Task: estimate the r²SCAN result for an O atom (bonded to 2 In and 1 Ga; 3.51 Å from the defect) at an O vacancy (charge +2; the missing O was bonded to 3 In and 1 Zn; nearest metals In at 2.2 Å, Zn at 2.3 Å, In at 2.4 Å, In at 2.6 Å and Ga at 3.1 Å) in amorphous InGaZnO4 (remark: such values missed their lab check; a learned potential made the glass).
Answer: ¹⁷O C_Q 3.97 MHz and EFG asymmetry parameter η 0.78